{"compound": "CuSbTe", "space_group": "Pbcn", "method": "r2SCAN meta-GGA", "density [g/cm³]": 6.09, "energy above competing phases [meV/atom]": 6, "cohesive energy [eV/atom]": 2.98}
{"compound": "Mn2NiPtSb2(0001)", "space_group": "R3m", "method": "r2SCAN meta-GGA", "surface energy [J/m²]": 1.18}
{"compound": "Pt8In", "space_group": "I4/mmm", "method": "r2SCAN meta-GGA", "net magnetic moment [μB per atom]": 0.00}
{"compound": "anti-Ruddlesden-Popper Ba4Sb2O", "space_group": "I4/mmm", "system": "(001) surface", "method": "r2SCAN meta-GGA", "surface energy [J/m²]": 0.33}
{"compound": "Mg2InPN4", "space_group": "Pmn21", "method": "r2SCAN meta-GGA", "net magnetic moment [μB per atom]": 0.00}
{"compound": "Nd2Zr3O8Br2", "space_group": "Pbcn", "method": "r2SCAN+rVV10", "remark": "4f moments left out", "net magnetic moment [μB per atom]": 0.00}
{"compound": "LiFeGeO4", "space_group": "R3", "method": "r2SCAN+U", "largest atomic moment [μB]": 3.82, "magnetisation [T]": 0.00, "lead of parallel spins over the best other order [meV per magnetic atom]": -7}
{"compound": "TaMoN", "space_group": "P4/nmm", "method": "the RPA on a reaction (on r2SCAN's orbitals)", "energy given off on taking up solid S by the RPA [eV per S atom]": 1.43}
{"compound": "Sr4RuNbO8", "space_group": "Cmmm", "method": "r2SCAN meta-GGA", "volume [Å³ per atom]": 14.2}
{"compound": "Fe6GeB2(110)", "space_group": "C2/m", "method": "r2SCAN meta-GGA", "surface energy [J/m²]": 2.00}
{"compound": "GaIr2O6", "space_group": "P42/mnm", "method": "r2SCAN meta-GGA", "remark": "the magnetic order is undecided", "largest atomic moment [μB]": 0.20, "magnetisation [T]": 0.00, "size of the spin polarisation at Fermi level [%]": 0.00, "lead of parallel spins over the best other order [meV per magnetic atom]": -1}
{"compound": "ScAuGe", "space_group": "P63mc", "method": "DFT-LDA", "density [g/cm³]": 9.85, "energy above competing phases [meV/atom]": -43, "states at Fermi level [per eV per atom]": 0.21}
{"compound": "Tl4SeI2", "space_group": "Pbam", "system": "(130) surface", "method": "r2SCAN+rVV10", "surface energy [J/m²]": 0.25}
{"compound": "ZnSc2O4 spinel", "method": "r2SCAN meta-GGA", "volume [Å³ per atom]": 11.9}
{"compound": "scheelite-type barium tungstate", "method": "derived from r2SCAN and from AFQMC on cohesion (with the RPA's size correction)", "cohesive energy by AFQMC per volume [eV/Å³]": 0.3827}
{"compound": "Ca2MgO3", "space_group": "P-3m1", "method": "AFQMC on cohesion (with the RPA's size correction)", "cohesive energy by AFQMC [eV per atom]": 5.31, "share of the cohesive energy that comes from correlation [%]": 33}